DFT results

At the hybrid DFT (HSE06) level, (Mg, Ti)-codoped w-GaN with Mg on 4.17% and Ti on 4.17% of cation sites (zero pressure, one Ga44Mg2Ti2N48 SQS) (remark: not checked against measurements) shows a clamped static relative permittivity perpendicular to the c axis of 9.56 and a static dielectric tensor component ε_33 at fixed strain of 10.77.

According to r²SCAN on r²SCAN+rVV10 geometries, a C atom (in C8H25MoN4; bonded to 3 H and N; one of 8 alike) of reacted Mo(NMe2)4 (turned into C8H25MoN4 (with H from the slab, on O)) on amorphous Al2O3 bearing 7.2 OH groups per square nanometer (adsorbate coverage of 0.90 per nm²) (remark: one small patch, and a learned potential made the glass; the surface is metastable, as it has a lower form; other products may be lower) has a C Bader charge (ground state) of 0.39 e, a Bader charge on core-ionised C, counting the hole's positive charge of -0.80 e, a Bader electrons gained by the adsorbate upon core-hole creation (overestimates the charge transfer) of 0.11 and a spread of initial-state C 1s binding-energy shifts over like sites (maximum minus minimum) of 0.69 eV.

At the r²SCAN+rVV10 level, the etch step (*Ge)SiCl3 + Cl(g) → *Ge• + SiCl4(g) (Cl• breaking the last Si-Ge back bond, from the Si side; once the site has reacted with 2 Cl2; Ge in place of two of the site's Si neighbours) on Si(100)-(2×1) surface with every surface dimer terminated by one Cl per atom (periodic surface cell, 1.18 nm² in area) (remark: not checked against measurements; includes the strain of a crowded layer; without the halogen atom's spin-orbit coupling) shows an energy of adsorption before the reaction step (negative if bound) of -0.37 eV, an overall reaction energy, separated reactants to separated products of -4.49 eV and a reaction energy with products still adsorbed, relative to the separated reactants of -4.81 eV.

At the optB88-vdW//rev-vdW-DF2 level, C/CoAl(110) adlayer system with atomic C on the mixed Al/Co termination (slab area 0.91 × 10⁻¹⁴ cm² per cell) (remark: not checked against measurements; the program warned about an electronic state) shows a mean reaction energy per adsorbate for forming the adlayer from CH4(g) and H2(g), at 8.8 nm⁻² of 2.45 eV.

At the r²SCAN-D4/SMD//B3LYP-D4 level, the aqueous oxidation of the Si-H bond of Si(OSiH3)3-H (a cluster model of silicon's native oxide) by ClO⁻ (3 extra explicit H2O, [etchant] = 1 M, multistep oxidation pathway) (remark: this method missed its lab check; the change with temperature is unreliable) shows a log10 k (Eyring, per bond, k in s⁻¹, 80 °C, 1 M etchant) of 5.2.

At the HSE06-D3(BJ)//r²SCAN+rVV10 level, the reaction HfCl4 → HfCl3* + Cl* (opening one of the surface's Si-O bonds) on dried amorphous SiO2 surface exposing strained Si sites (free OH density 1.4 nm⁻²) (1.45 nm² of surface per supercell) (remark: not checked against measurements; one patch of a glass that a learned potential made; the slab has a lower form) shows a ΔE, separated reactants → adsorbed products of -3.22 eV.

At the RPBE//rev-vdW-DF2 level, the reaction MoO2(acac)2(g) + 2 O2(g) → Mo(s) + 10 CO(g) + 7 H2(g) (acac: acetylacetonate) (remark: this method missed its lab check, putting depositions too far uphill) shows a reaction energy from total electronic energies of 5.48 eV, a ΔG_rxn (200 °C, each gas at 1 bar) of -6.06 eV, a ΔG_rxn (300 °C, each gas at 1 bar) of -8.05 eV and a ΔG_rxn (400 °C, each gas at 1 bar) of -10.05 eV.

According to B2GP-PLYP-D3(BJ)//ωB97X-D3(BJ), the gas-phase dissociative electron attachment e⁻ + GeCl4(PMe3) → GeCl3(PMe3)⁻ (as loosely held pieces) + Cl (remark: not checked against measurements) has a 0 K thermochemical threshold energy of 0.11 eV.

At the DFT (r2SCAN) level, a Zn atom (neighbours O at 1.89, 1.95, 2.01 and 2.02 Å; nearest metal In at 2.93 Å) in a-InGaZnO4 (low density, 5.53 g/cc) (pristine, quenched model 8) (remark: not checked against measurements; a learned potential made the glass) shows a ΔE_B(Zn 1s, initial state) with respect to the pristine-film Zn average of -0.33 eV.

At the rev-vdW-DF2 level, CH3N(CH)CH2* on Cu(111) (remark: this method missed its lab check) shows a formation energy relative to CH4(g), NH3(g) and H2(g) of 4.17 eV.

At the LC-ωPBE-D3(BJ)/SMD//B3LYP-D4 level, the aqueous silicon oxynitride etch step in which water breaks the Si-O bond of the model cluster Si(NH2)3-OSiH3 with the help of H3PO4 (3 additional explicit H₂O, etchant at 1 mol L⁻¹, associative reaction path) (remark: this method missed its lab check; in ωB97M-V/SMD it lies below a neighboring minimum, so is no barrier from that side) shows a TS3 Gibbs energy vs. free reactants (2 H transfers, 25 °C) of -10.9 kJ/mol and a free energy of the H-transfer transition state TS4 relative to the isolated reactants at 25 °C of -60.1 kJ/mol.

According to r²SCAN + spin-orbit coupling, Li2Sr3 in P42/mnm (r2SCAN structure) (remark: the structure isn't fully relaxed) has a Fermi velocity averaged over the Fermi surface of 3.89 ×10⁵ m/s.

At the B3LYP-D4/C-PCM with no outer waters level, [In(NO3)(H2O)5]²⁺ in aqueous solution (octahedral, singlet, ligand bound by 1 O; ligand, in any protonation state: nitrate) shows a highest ν_harm of 3787 cm-1.

According to B3LYP-D4/C-PCM, Hf–N bond scission by HF(aq) in the Hf(OH)3-NH2 cluster model of an oxidized Hf nitride surface (3 additional explicit H₂O, etchant at 1 mol L⁻¹, path starting with binding of the new group at the metal center) (remark: this method missed its lab check; the metal has fewer neighbors than in many solids, so may react far more easily than its film; the metal may hold too few waters; ωB97M-V's barriers on metals are below measured ones) has a G(top) − G(bottom) at 25 °C for the two points that set the ωB97M-V barrier of 53.1 kJ/mol.

According to DFT (PBEsol), Ru60W15N25 in amorphous form (melt-and-quench method) (remark: a learned potential made the glass) has a total DOS per atom at the Fermi energy of 0.72 states/(eV atom).

According to PBEsol on HSE06 geometries, a vacancy of Ga next to a vacancy of N in wurtzite GaN in P63mc (charge +1, spin 1/2, about C1 symmetry, nucleus: Ga with 4 N at 1.93 to 1.96 Å, 1.93 Å from the atom with the most spin) has a ⁶⁹Ga nuclear quadrupole coupling eQV_zz/h of 13.3 MHz and a ∫(ρ↑ − ρ↓) dV over the atom's Voronoi cell of -0.003 electrons.

At the ωB97M-V//ωB97X-D3(BJ) level, the gas-phase dissociative ionization e⁻ + Rh(NH2)(chd) → Rh(NH2) + chd⁺ + 2 e⁻ (chd: 1,3-cyclohexadiene) (remark: not checked against measurements) shows a 0 K thermochemical threshold energy of 10.59 eV.

According to r²SCAN + Boltzmann transport, CaCu2Si2 in I4/mmm, no. 139 (remark: this method missed its lab check) has a phonon-limited electrical resistivity along a at 673 K of 23.7 micro-ohm cm, an electrical resistivity due to phonon scattering at 673 K, current along c of 17.1 micro-ohm cm and a direction-averaged phonon-limited resistivity at 673 K of 21.0 micro-ohm cm.

At the CCSD(T)//ωB97X-D3(BJ) level, the gas-phase ligand exchange RuF5 + SiH2Cl2 → RuHF4 + SiHCl2F (remark: not checked against measurements) shows a H(products) − H(reactants) at 298 K of -245.5 kJ/mol.

At the PBE0-D3(BJ)//ωB97X-D3(BJ) level, the gas-phase dissociative electron attachment e⁻ + SiH2ClI → SiHClI + H⁻ (remark: not checked against measurements) shows a 0 K thermochemical threshold energy of 2.99 eV.

According to hybrid DFT (HSE06), a silicon–carbon divacancy in 3C-silicon carbide in F-43m, no. 216 (lowest formation energy configuration for each q) (remark: not checked against measurements) has a formation energy change ΔE_form of the defect in charge state 0 for a -1.5% hydrostatic change in cell volume of -44 meV, a formation energy change ΔE_form of the defect in charge state 0 for a +1.5% hydrostatic change in cell volume of 21 meV, a formation energy shift for q = 0 under -2% in-plane biaxial strain on (001), energetically preferred orientation of -169 meV, a formation energy shift for q = 0 under +2% in-plane biaxial strain on (001), energetically preferred orientation of -38 meV, a strain-induced shift in formation energy for the lowest-energy defect orientation, uniaxial stress along [110], -1% strain, q = 0 of -70 meV and a strain-induced shift in formation energy for the lowest-energy defect orientation, uniaxial stress along [110], +1% strain, q = 0 of -28 meV.

According to PBE0-D3(BJ)//ωB97X-D3(BJ), dissociative electron attachment to gas-phase As(O)H yielding H⁻ and AsO (remark: not checked against measurements) has a 0 K thermochemical threshold energy of 1.83 eV.

According to RPBE//rev-vdW-DF2, CH3C(O)CHCCH2 adsorbed on Sc/Si-terminated ScSi(010) (axes c < a < b) (remark: the same calculation in rev-vdW-DF2 missed its lab check; the program warned about an electronic state) has a chemisorption or physisorption energy (negative if bound) of -2.54 eV and a formation energy relative to CH4(g), H2O(g) and H2(g) of 5.22 eV.

At the ωB97X-D3(BJ) level, gaseous ClF4 (name: chlorine tetrafluoride) shows a vibrational zero-point energy of 0.257 eV, a harmonic frequency of the softest vibrational mode of 160 cm-1 and a maximum harmonic wavenumber ν̃_max of 666 cm-1.